DFT results

r²SCAN+rVV10 run on α-cristobalite SiO2(101) surface with a coverage of 4.9 F/nm², etch step (*O)2SiF2 + CH3F(g) → (*O)SiF3 + *OCH3 (CH3F breaking the Si-O back bond; once the site has reacted with 1 HF), 1.63 nm² cell finished: final-state length of the newly formed Si–F bond = 1.57 Å, final-state length of the newly formed O–C bond = 1.45 Å
r²SCAN+rVV10 run on (2×1)-reconstructed Si(100) surface with one NH2/H pair on every dimer and all NH2 on the same side of the row, etch step (*Si)2(*SiH)Si(NH2) + HF(g) + H2O(g) → (*Si)(*SiH)SiF(NH2) + *SiH + H2O(g) (HF breaking the Si-Si back bond, with H2O as the proton's relay), 1.18 nm² cell finished: final-state length of the newly formed Si–F bond = 1.62 Å, final-state length of the newly formed Si–H bond = 1.49 Å